Simulation summary

LDA gives ScFeCo2C (P4/mmm) a density of states within about 0.4 eV of the Fermi level of 0.850 states/eV per atom, a spin polarisation near the Fermi level of -6.63 % and a largest spin moment on one atom of 0.144 μB.
GGA-PBEsol predicts that monoclinic Y3LuGa2B2 (Cm) has a density of states within about 0.4 eV of the Fermi level of 0.737 states/eV per atom, a shear modulus (Hill average) of 58.51 GPa, a Young's modulus (Hill average) of 143.2 GPa, a highest zone-centre vibration of the computed cell of 447.7 cm⁻¹, a Poisson's ratio (Hill average) of 0.224 and a longitudinal speed of sound in a polycrystal of 5.019 km/s.
r²SCAN predicts that orthorhombic Ag8InSn3 (Imm2) has a density of states within about 0.4 eV of the Fermi level of 0.231 states/eV per atom, a highest zone-centre vibration of the computed cell of 138.5 cm⁻¹ and an energy of mixing from Ag2In and Ag2Sn in the Cmcm structure of -6.749 meV/atom.
r²SCAN predicts that orthorhombic Y2Pd2CdHgGe4 (C222) has a density of states within about 0.4 eV of the Fermi level of 0.242 states/eV per atom and a highest zone-centre vibration of the computed cell of 277.8 cm⁻¹.
r²SCAN predicts that tetragonal CoPtSi4 (P4/mmm) (remark: doubtful) has a density of states within about 0.4 eV of the Fermi level of 0.242 states/eV per atom.
HSEsol predicts that monoclinic Zr6C5 (C2/m) has a density of states within about 0.4 eV of the Fermi level of 0.206 states/eV per atom.
HSE predicts that monoclinic Ca2AlF8 (C2/m) has a density of states within about 0.4 eV of the Fermi level of 0.351 states/eV per atom, a shear modulus (Hill average) of 27.14 GPa, a Young's modulus (Hill average) of 70.13 GPa, a Poisson's ratio (Hill average) of 0.292, a longitudinal speed of sound in a polycrystal of 5.533 km/s and a transverse speed of sound in a polycrystal of 2.998 km/s.
r2SCAN+rVV10 predicts that rhombohedral Ta2Ti3Ir (R-3m) has a density of states within about 0.4 eV of the Fermi level of 0.747 states/eV per atom.
GGA-PBEsol gives orthorhombic Ba2NaO3 (Immm) a density of states within about 0.4 eV of the Fermi level of 1.320 states/eV per atom.
HSE predicts that tetragonal Rh4Au (I4/m) has a density of states within about 0.4 eV of the Fermi level of 0.917 states/eV per atom and a highest zone-centre vibration of the computed cell of 225.0 cm⁻¹.
HSE predicts that orthorhombic LaCuSi3 (Fmm2) has a density of states within about 0.4 eV of the Fermi level of 0.313 states/eV per atom.
r²SCAN gives monoclinic LuSc2Co3C6 (C2) a density of states within about 0.4 eV of the Fermi level of 0.399 states/eV per atom, a highest zone-centre vibration of the computed cell of 1365 cm⁻¹ and an energy of mixing from ScCoC2 and LuCoC2 in the Amm2 structure of 6.525 meV/atom.